Computed values

C₅H₂S₄ (space group P2₁2₁2₁); HSE; calculated bandgap 2.45 eV
lanthanum rhodium platinum arsenide La₂Rh₄PtAs₃ (space group P4̄m2); r²SCAN; reflectance at a wavelength of 450 nm 44 %; reflectance at a wavelength of 550 nm 50 %; reflectance at a wavelength of 633 nm 53 %; reflectance at a wavelength of 650 nm 52 %
Ag-Zn-Ga compound Ag₂ZnGa (space group Imm2); r²SCAN; real relative permittivity (n² − k²) at 633 nm -18; imaginary part of the dielectric function at 633 nm 26
platinum rhodium telluride PtRhTe₄ (space group P2/m); r²SCAN+rVV10; Vzz(Rh) 3.41 ×10²¹ V/m²; EFG asymmetry parameter η at the Rh site 0.31